Calculated properties

1. KBa<sub>2</sub>CoO<sub>4</sub> in I4/mmm: r2SCAN+U shifted to the HSE06 gap static index of refraction (electronic only) 1.95, ε<sub>∞</sub> 3.78, refractive index at a wavelength of 589 nm 2.00, Δn (long-wavelength limit) 0.135, birefringence at 589 nm 0.162, Abbe number 26
2. Sn(PO<sub>4</sub>)(OH) in P-1: r2SCAN meta-GGA conduction-band effective mass at 17° from [111] 0.53 m₀, conduction-band effective mass at 13° from [01−1] 0.54 m₀, conduction-band effective mass at 10° from [1−10] 0.59 m₀
3. HfZr<sub>2</sub>Se<sub>4</sub> in C2/m: r2SCAN meta-GGA colour parameter L* 58, a* (CIELAB colour) 13, b* value -2, chroma (C*<sub>ab</sub>) 13
4. C<sub>15</sub>H<sub>13</sub>N<sub>3</sub>O<sub>2</sub> in P-1: r2SCAN+rVV10 hole effective mass m<sub>h</sub>* at 5° from [100] 15 m₀, effective hole mass along a direction 9 degrees from the crystallographic b axis 35 m₀
5. Cu<sub>6</sub>GaAl<sub>3</sub> in P2<sub>1</sub>/m: r2SCAN meta-GGA mean Bader atomic volume of copper 14.5 Å^3, mean Bader atomic volume of gallium 14.1 Å^3, mean Bader atomic volume of aluminum 8.4 Å^3
6. LiAgBa<sub>2</sub>Br<sub>6</sub> in P2<sub>1</sub>/c: r2SCAN+rVV10 electron DOS mass m<sub>de</sub> 0.42 m₀, conduction band effective density of states N<sub>c</sub> at 300 K 6.8e+18 cm⁻³, energy difference between the first and second conduction bands 0.73 eV, effective mass of holes 3.6 m₀, m<sub>h</sub>* (DOS) 4.9 m₀, valence band effective density of states N<sub>v</sub> at 300 K 2.7e+20 cm⁻³
7. ZrPtSi<sub>2</sub> in Cmcm: r2SCAN meta-GGA stiffness matrix element C<sub>11</sub> 225 GPa, stiffness matrix element C<sub>12</sub> 111 GPa, stiffness matrix element C<sub>13</sub> 122 GPa, stiffness matrix element C<sub>22</sub> 311 GPa, stiffness matrix element C<sub>23</sub> 141 GPa, stiffness matrix element C<sub>33</sub> 253 GPa
8. Gd<sub>2</sub>Rh<sub>2</sub>Cd in Immm: r2SCAN meta-GGA imaginary part of the dielectric constant due to interband transitions at 3 eV 16, imaginary part of the dielectric constant due to interband transitions at 5 eV 6.5